Calculated properties

Calculations on Sr2RuSnO6 (P4/mbm) with DFT-PBE yield a net spin moment of 0.17 Bohr magnetons per atom.

With DFT (LDA), we obtain for zinc-blende gallium arsenide (F-43m) (under +4.5% shear between [110] and [001]) (remark: doubtful: the gap is so narrow that the bands may be inverted) an electron effective mass of 0.02 m0. In the lab, unstrained GaAs (zincblende, F-43m) shows an electron mass of 0.0665 m_e.